r2SCAN gives a vacant Ga site with added H near the interface between amorphous SiO2 and the amorphous InGaZnO4 beneath it (2.6 Å into the a-InGaZnO4 from interface 1) (remark: one site in one model; includes a wider rearrangement of the stack; not checked against measurements) a ΔE_pass relative to H2 molecules, EF at mid-gap of a-InGaZnO4 (negative = exothermic) of -2.41 eV.
HISS gives O-deficient site (V_O) with added H close to the a-HfO2/a-InGa3Zn2O8 interface (1.4 Å into the a-InGa3Zn2O8 from interface 1) (remark: one site in one model; includes a wider rearrangement of the stack; a lower structure may be missing; the passivant doesn't stay bonded at the defect; its depth differs with its charge; not checked against measurements) a ΔE_pass relative to H2 molecules, EF at mid-gap of a-InGa3Zn2O8 (negative = exothermic) of -1.88 eV.